compound & space group & case & theory & remark & result \\
\hline
(211)-oriented Pt$_{3}$SmS$_{4}$ surface & Pm$\bar{3}$n, #223 & - & DFT (r2SCAN) & - & adsorption energy of whole CH4 in r2SCAN -0.31 eV \\
scheelite-type ScVO$_4$ & - & - & DFT (r2SCAN) & - & shear modulus 52 GPa; Young's modulus 142 GPa \\
Na$_2$CdGeS$_4$ (120) & #31 & - & DFT (r2SCAN) & - & surface energy 0.27 J/m2 \\
intermetallic Zr$_4$CoCu & #124 & hydrogen at an interstitial site (H$_\text{i}$) & DFT (r2SCAN) & - & binding energy of one added H atom 0.80 eV; volume that one added H atom takes up 2.7 Å³; change of the cell's net moment with one H atom added 0.00 μB \\
magnesium cadmium oxide (MgCdO$_2$) & #166 & - & hybrid DFT (HSE06) & - & computed band gap 2.93 eV \\
intermetallic Tb$_2$FeCo$_3$ (02$\bar{2}$1) & #166 & - & DFT (r2SCAN) & - & surface energy 1.66 J/m2 \\
barium nickel germanide (BaNiGe) & #62 & carbon at an interstitial site (C$_\text{i}$) & DFT (r2SCAN) & - & volume that one added C atom takes up 7.3 Å³; change of the cell's net moment with one C atom added 0.00 μB \\
barium hafnium sulfide (Ba$_2$HfS$_4$) & #139 & - & r²SCAN+rVV10 & - & density 5.06 g/cm³; energy above competing phases 1 meV/atom; cohesive energy 5.61 eV/atom \\
zinc nickel tantalum nitride (Zn$_8$NiTa$_{15}$N$_{32}$) & #5 & (010) facet, non-spin-polarized & DFT (r2SCAN) & - & surface energy 1.27 J/m2 \\
EuZn2Sn2 & P4/nmm & - & r²SCAN+rVV10 & the magnetic order is undecided & largest atomic moment 6.91 μB; magnetisation 0.00 T; size of the spin polarisation at Fermi level 0.00 %; lead of parallel spins over the best other order -2 meV per magnetic atom \\
iron germanide (Fe$_6$Ge$_5$) & #12 & (021) facet & DFT (r2SCAN) & on (021), O next to Fe, H to Ge & barrier to splitting gaseous H2O in r2SCAN 0.71 eV \\
alpha-Na$_2$PtO$_3$ & - & - & r²SCAN (on a learned potential's structures, which DFT didn't relax again where its forces were small, with any size correction from that potential's own relaxations) & - & migration barrier for interstitial Cu along the easiest path 0.121 eV \\
K$_2$Pb$_2$Ge$_2$O$_7$ & #147 & - & DFT (r2SCAN) & - & formation energy -1.75 eV/atom \\
iron tungsten oxide (Fe$_2$WO$_6$) & #136 & ion: H, by: interstitial, directions: 3 & a learned potential (on structures that it relaxed and DFT didn't) & - & migration barrier for interstitial H in all three directions, by a learned potential 1.135 eV \\
barium ruthenium phosphide (BaRu$_2$P$_2$) & #139 & - & DFT (r2SCAN) & - & density 6.69 g/cm³; energy above competing phases -241 meV/atom; cohesive energy 5.36 eV/atom; states at Fermi level 0.32 per eV per atom \\
scandium selenide (Sc$_2$Se$_3$) & #70 & magnesium at an interstitial site (Mg$_\text{i}$) & a hydrogen-like model (on r²SCAN's band mass) & a hydrogen-like estimate & defect's donor level, below the conduction-band bottom 0.02 eV; defect's deepest level, from the nearer band edge 0.06 eV \\